Calculated properties

rev-vdW-DF2 run on tmeda adsorbed on Co/Si-terminated CoSi2(110), tmeda: tetramethylethylenediamine finished: nearest surface Co distance from adsorbate N = 2.28 Å, longest C–N bond in the adsorbed species = 1.50 Å, adsorbate C–C bond length = 1.53 Å